Task: estimate the HSE06 with spin-orbit coupling result for rhombohedral TlBiTe₂ in R3̄m.
Answer: theoretical band gap 0.00 eV

Task: estimate the r2SCAN+rVV10 result for tetragonal CsGaTe₂ in I4/mcm.
Answer: static dielectric constant 8.7

Task: estimate the DFT (r2SCAN) result for hexagonal ordered Hg₀.₂₅Zn₀.₇₅ in P6₃/mmc.
Answer: net magnetic moment 0.00 μB/atom

Q: What does r2SCAN+rVV10 give for monoclinic PbI₂ in C2/m?
A: The lowest optical vibration at Γ is 16 cm⁻¹, the highest vibration at Γ, with the longitudinal shift is 121 cm⁻¹ and the least principal static permittivity is 10.79.